Q: What does r2SCAN ΔSCF on r2SCAN+rVV10 geometries give for a C atom (in C6H18N3Ti; bonded to 3 H and C; one of 2 alike) of the adsorbed product of the step N-Ti(NEtMe)3* + NH3 → N-Ti(NH2)(NEtMe)2* + HNEtMe (earlier: Ti(NEtMe)4 binds at N-H and loses NEtMe as HNEtMe) on NH/TiN(111) (1 ML, bulk-continuation N sites) (adsorbed at a surface density of 1.08 × 10¹⁴ per cm²) (remark: its lab check passed, but had no case like this; an idealized termination; the product may have lower forms; the hole is probably overscreened in this small cell; a charge-transfer final state, so the main line may lie higher)?
A: The C 1s binding energy (referenced to the Fermi level, calibrated to one measured line) is 285.92 eV.

Q: What does PBEsol ΔSCF on r2SCAN+rVV10 geometries give for a C atom (in CO; bonded to O, and to O and C of the surface) of reacted CO (turned into C2H3O (with CH3 from the slab, on O)) on α-cristobalite-type SiO₂(101) with a surface OCH₃ concentration of 4.9 × 10¹⁸ m⁻² (adsorbed at a surface density of 0.61 × 10¹⁴ per cm²) (remark: its lab check passed, but had no case like this; other products may be lower; less sure, as electrons probably drifted into a level that the hole pulls down)?
A: The BE(C 1s) relative to E_vac of the surface prior to adsorption (single-line experimental calibration) is 293.61 eV.